Calculated properties

WC predicts that Ge2Mo3C3Sn2 (No. 156) has a theoretical electronic band gap of 0.00 eV. GFN1-xTB (tight binding) gives ordered Sn0.375Si0.625 (No. 35) an average volume per atom of 24.6 Å³/atom. SevenNet-l3i5 (machine-learned potential) predicts that ordered Hf0.5Ti0.5MoSi4 (No. 6) ((100) biaxial strain, ε = +0.8%) has an average volume per atom of 14.6 Å³/atom. DFT (PBE) predicts that Sr2ZrRuO6 (C2/m) (remark: doubtful: it includes the strain energy of another functional's geometry) has a formation energy of -2.56 eV atom⁻¹. HSE06 hybrid DFT predicts that BeCdO2 (No. 156) has a theoretical direct band gap of 0.548 eV. PET-OMat-S (machine-learned potential) gives NaLaPI (No. 123) a lowest zone-center optical phonon frequency (negative if imaginary) of -71.41 cm⁻¹. GFN1-xTB (tight binding) predicts that Ga4PAs2Sb (Amm2) (remark: without LO-TO splitting) has a highest Γ-point phonon frequency of 284 cm⁻¹. AM05+U gives sulvanite-type copper niobium sulfide (uniaxial strain ε = +2% along [001]) an electron effective mass m* of 1.14 m_0. DFT (PBE) predicts that cobalt monoaluminide (No. 194) (magnetic moments reversed on every other (11-20) plane) has a density of states within about 0.4 eV of the Fermi energy of 0.983 states/eV per atom and a maximum local spin moment of 0.000 μ_B. PET-OMAD-S (machine-learned potential) predicts that ordered Ba0.5Sr0.5HfO3 (No. 123) (uniaxial strain ε = -1.2% along [001]) has an average volume per atom of 13.9 Å³/atom. rSCAN predicts that NiAl5 (No. 12) ((001) biaxial strain, ε = +3%) has a density of states within about 0.2 eV of the Fermi energy of 0.380 states/eV per atom. GFN1-xTB (tight binding) predicts that Ga5AlN6 (P31m) (-0.75% biaxial strain in the (0001) plane) has an average volume per atom of 12.7 Å³/atom. SevenNet-0 (machine-learned potential) predicts that VNbO4 (No. 60) has an average volume per atom of 11.3 Å³/atom. DFT (PBEsol) gives ordered Hf0.5Zr0.5NbO4 (No. 25) (remark: doubtful) a density of states within about 0.4 eV of the Fermi energy of 0.609 states/eV per atom. WC predicts that a two-dimensional crystal of stannic selenide (in-plane uniaxial ε = +2.4%, ⊥ shortest lattice translation, other dimensions kept constant) has a theoretical electronic band gap of 0.67 eV. PBEsol0 gives SrCu2B2O6 (I4/mcm) (remark: not the ground state) a total magnetic moment per atom of 0.18 Bohr magnetons per atom. MS2 predicts that a two-dimensional crystal of stannic sulfide has an electron affinity (EA) of 4.98 eV. DFT (PBEsol) predicts that Pb2ZrSnO6 (No. 8) has a hole conductivity effective mass (directional harmonic mean) of 0.658 m_0. DFT (PBEsol) gives a sheet of AlI3 an IP of 5.83 eV. PBE+U predicts that Tl5CrO4 (No. 59) has an average volume per atom of 25.9 Å³/atom. HSE06@PBE gives α-quartz SiO2 (P3121) (-1% biaxial strain in the (0001) plane) a theoretical electronic band gap of 7.75 eV. Experimentally, unstrained SiO2 (quartz, P3121) has a band gap of 9.0 eV (approximate). DFT-LDA predicts that ordered Ge0.5Si0.5O2 (No. 20) ((010) plane strained biaxially by +1%, remaining dimensions unchanged) has a theoretical direct band gap of 4.242 eV. PET-MAD-S 1.6 (machine-learned potential) gives CsCl-type TaW a modulus of rigidity (Hill average) of 57.65 GPa, an E_Hill of 156.8 GPa, an energy relative to the Imma phase of 2.33 meV/atom, a VRH Poisson's ratio of 0.360, a longitudinal sound velocity vl (polycrystalline) of 3.828 km/s and a vt (polycrystal) of 1.791 km/s. PBE+D3(BJ) gives SnWS4 (No. 187) a formation energy of -0.48 eV atom⁻¹. DFT (PBEsol) predicts that ordered Mg0.25Cd0.5Zn0.25Se (No. 38) (uniaxial strain ε = -2.4% along [100]) (remark: doubtful) has a static dielectric constant ε0 of 10.0. DFT (PBE) predicts that Sm3Mn4Si4 (No. 71) has an average volume per atom of 17.8 Å³/atom. DFT (PBEsol) predicts that Pt3Zn3Ge2 (No. 6) ((001) biaxial strain, ε = -2.4%) has a density of states within about 0.2 eV of the Fermi energy of 0.312 states/eV per atom, an energy relative to the unstrained structure of 5.964 meV/atom and an average in-plane normal stress (+ tensile, − compressive) of -2.667 GPa. DFT (PBE) predicts that ScPb2TaO6 (No. 38) ((001) biaxial strain, ε = -2%) has a lowest zone-center optical phonon frequency (negative if imaginary) of 53.28 cm⁻¹. DFT (PBE) predicts that ZrSnS2Se2 (No. 5) (uniaxial strain ε = +3% along [010]) has a maximum first-shell bond length around selenium of 2.568 Å and an average strain perpendicular to the loading direction of -1.740 %. rev-vdW-DF2 predicts that Mo3WS8 (Pmm2) (-0.8% biaxial strain in the (010) plane) (remark: doubtful) has an electron effective mass m* of 0.67 m_0. RPBE predicts that NaCuZnO2 (I4mm) (at 7.5 GPa) has a density of states within about 0.2 eV of the Fermi energy of 0.160 states/eV per atom. PBE+D3(BJ) predicts that MoCrO5S (Pm) (-1% biaxial strain in the (001) plane) has a theoretical direct band gap of 1.229 eV.